RPBE ΔSCF on r²SCAN+rVV10 geometries predicts that a surface Ir atom (bonded to 9 Ir, and to C of the adsorbate; 0.2 Å above the adsorbate-free surface's top heavy atom) beside reacted Co(CO)3(NO) (split into C2CoNO3 (on Ir) and CO (on Ir)) on bare (111)-oriented iridium surface (adsorbed at a surface density of 0.98 × 10¹⁴ per cm²) (remark: its lab check passed, but had no case like this; other products may be lower) has an Ir 4f7/2 binding energy (referenced to the Fermi level, calibrated to one measured line) of 61.10 eV and an iridium 4f7/2 core-electron binding energy shift (ΔCEBE) from the same level in the substrate of 0.29 eV.